First-principles data

PET-OMat-S (machine-learned potential) predicts that SnCo7 (space group Fm-3m) has a longitudinal speed of sound in a polycrystal of 5.280 km/s, a transverse speed of sound in a polycrystal of 2.819 km/s and an elastic Debye temperature of 409.9 K.

PET-OMat-S (machine-learned potential) gives BiSc3N (space group Pm-3m) (at the lattice parameters of Sc3InN) a longitudinal speed of sound in a polycrystal of 4.842 km/s, a transverse speed of sound in a polycrystal of 2.488 km/s and an elastic Debye temperature of 317.2 K.

PET-OMat-S (machine-learned potential) gives A15 SnTa3 a longitudinal speed of sound in a polycrystal of 3.926 km/s, a transverse speed of sound in a polycrystal of 1.565 km/s and an elastic Debye temperature of 198.4 K.

MACE-MPA-0 (machine-learned potential) predicts that PtBa4 (space group Pm-3m) has a longitudinal speed of sound in a polycrystal of 2.549 km/s, a transverse speed of sound in a polycrystal of 1.395 km/s and an elastic Debye temperature of 123.2 K.

r2SCAN predicts that NiFe7 (space group Pmmm) has a longitudinal speed of sound in a polycrystal of 5.809 km/s, a transverse speed of sound in a polycrystal of 2.897 km/s and an elastic Debye temperature of 427.1 K.

MACE-MPA-0 (machine-learned potential) gives InPt2U (space group Fm-3m) (remark: not the ground state) a longitudinal speed of sound in a polycrystal of 3.265 km/s, a transverse speed of sound in a polycrystal of 1.401 km/s and an elastic Debye temperature of 173.5 K.

PBEsol predicts that ZnCuPt2 (space group Cmmm) has a longitudinal speed of sound in a polycrystal of 4.410 km/s, a transverse speed of sound in a polycrystal of 2.099 km/s and an elastic Debye temperature of 294.6 K.

MACE-MPA-0 (machine-learned potential) gives YMgAl4 (space group F-43m) a longitudinal speed of sound in a polycrystal of 6.038 km/s, a transverse speed of sound in a polycrystal of 3.183 km/s and an elastic Debye temperature of 393.3 K.

HSEsol predicts that WRh3 (space group Pm-3m) has a longitudinal speed of sound in a polycrystal of 6.291 km/s, a transverse speed of sound in a polycrystal of 3.506 km/s and an elastic Debye temperature of 486.9 K.

PET-OMat-S (machine-learned potential) gives SnAu4Li (space group F-43m) a longitudinal speed of sound in a polycrystal of 2.983 km/s, a transverse speed of sound in a polycrystal of 1.145 km/s and an elastic Debye temperature of 141.8 K.

MACE-MPA-0 (machine-learned potential) predicts that Mn3Ge (space group Pm-3n) has a longitudinal speed of sound in a polycrystal of 4.968 km/s, a transverse speed of sound in a polycrystal of 2.724 km/s and an elastic Debye temperature of 392.6 K.

MACE-MPA-0 (machine-learned potential) predicts that LuOH (space group F-43m) has a longitudinal speed of sound in a polycrystal of 5.131 km/s, a transverse speed of sound in a polycrystal of 2.973 km/s and an elastic Debye temperature of 437.2 K.

MACE-MPA-0 (machine-learned potential) predicts that TlFeRuTa (space group F-43m) has a longitudinal speed of sound in a polycrystal of 4.515 km/s, a transverse speed of sound in a polycrystal of 2.197 km/s and an elastic Debye temperature of 293.0 K.

PET-OMat-S (machine-learned potential) predicts that IrCr3N (space group Pm-3m) has a longitudinal speed of sound in a polycrystal of 6.102 km/s, a transverse speed of sound in a polycrystal of 3.481 km/s and an elastic Debye temperature of 516.2 K.

MACE-MPA-0 (machine-learned potential) gives LiNbRhAl (space group F-43m) a longitudinal speed of sound in a polycrystal of 6.631 km/s, a transverse speed of sound in a polycrystal of 3.775 km/s and an elastic Debye temperature of 512.4 K.

MACE-MPA-0 (machine-learned potential) predicts that HgCdBe6Se8 (space group F-43m) has a longitudinal speed of sound in a polycrystal of 4.646 km/s, a transverse speed of sound in a polycrystal of 2.470 km/s and an elastic Debye temperature of 300.2 K.